DFT results

According to r²SCAN, cubic BN:Be (N_Be = 10^18.5 cm⁻³, T_growth = 1600 °C, anion share = 1) (remark: an upper limit) has a log10 of the compensating charge density in e/cm³ of 12.
At the HSE06 defect energies in mass action level, 15% MoSe2-alloyed MoTe2:Nb (N_Nb = 10^19.4 cm⁻³, T_growth = 675 °C, anion share = 0.1) (remark: in holes, at the solubility limit) shows a log₁₀(doping limit/cm⁻³) of 20.71.
At the DFT (r2SCAN) level, a H interstitial defect in LuCuGa3 (space group Cmcm) shows a binding energy of a single interstitial H atom of -0.65 eV, an effective volume of one added hydrogen atom of 3.6 Å^3 and a net spin moment change of the simulation cell after inserting one hydrogen atom of 0.00 Bohr magnetons.
At the DFT (r2SCAN) level, Ti4Ga2C3 (space group R-3m) shows a formation enthalpy of -0.82 eV atom⁻¹.
According to r²SCAN+rVV10, ThNi2 (space group P6/mmm) has a D_calc of 10.81 g/cm³, a formation energy with respect to competing phases of 42 meV/atom, a crystal binding energy relative to isolated atoms of 5.77 eV atom⁻¹ and a density of states at the Fermi level of 1.08 per eV per atom.
At the DFT (r2SCAN) level, PdPtSn2 (space group P-3m1) shows a computed energy band gap of 0.00 eV.
According to DFT (r2SCAN), NaLi3Cl4 (space group Pm-3m) has a self-trapping energy for holes of 1.20 eV and a position of the hole polaron level relative to the valence band edge of 3.32 eV.
At the DFT (r2SCAN) level, NpOTe (space group P4/nmm) (remark: the magnetic order is undecided) shows a net magnetic moment μ of 0.00 Bohr magnetons per atom.
At the r²SCAN+rVV10 level, α-TiNBr (space group Pmmn) shows a D_calc of 4.31 g/cm³ and a crystal binding energy relative to isolated atoms of 5.37 eV atom⁻¹.
According to r²SCAN+D4, GeSe (space group Cmc21) has an interlayer sliding barrier of 4.69 meV/Å^2.
According to hybrid DFT (HSE06), ThFeH6 (space group R-3m) has a computed direct band gap of 3.47 eV.
According to r²SCAN+rVV10, Ba2HfS4 (space group I4/mmm) has a net magnetic moment μ of 0.00 Bohr magnetons per atom.
According to r²SCAN+rVV10, CaCuC (space group C2/m) (no spin) has a D_calc of 4.03 g/cm³, a crystal binding energy relative to isolated atoms of 4.72 eV atom⁻¹ and a density of states at the Fermi level of 0.262 per eV per atom.
According to DFT-PBE, CsYRu4As4 (space group P4/mmm) has a volume of 21.5 Å³ per atom.
At the r²SCAN+rVV10 level, Li2SnF6 (space group P-31m) shows a net magnetic moment μ of 0.00 Bohr magnetons per atom.
According to r²SCAN+rVV10, K2LiTlCl6 (space group Fm-3m) has a net magnetic moment μ of 0.00 Bohr magnetons per atom.
According to PBEsol, Si: silicon with 1 P added and 3 Si removed, in charge state −1, structure 76063c has an E − E_initial of -0.61 eV.
At the DFT-PBE level, YCu2 (space group P6/mmm) shows a net magnetic moment μ of 0.00 Bohr magnetons per atom.
At the DFT (r2SCAN) level, BaAlO(BO3) (space group C2/c) shows a computed energy band gap of 5.33 eV.
At the DFT (r2SCAN) level, LiCuSb(100) (space group F-43m) shows a γ_surf of 0.94 J/m².
At the DFT (r2SCAN) level, Th3P4(100) (space group I-43d) shows a γ_surf of 1.32 J/m².
According to r²SCAN, the Au contact to GaP(110) with 2 monolayers of interfacial ZnS has a Φ_Bn of 1.64 eV.
At the DFT (LDA) level, TiNb3S6 (space group P6322) shows a maximum local moment m_max of 0.62 Bohr magnetons, a magnetisation μ_0M of 0.07 T, a Fermi-level spin polarization magnitude of 98 % and a lowest energy among non-FM spin configurations, referenced to FM of 12 meV per magnetic atom.
At the HSE (32% exact exchange) level, Sn in Al32Ga16N48 at +2% strain shows an E − E(unstrained binaries) of 17 meV per cation.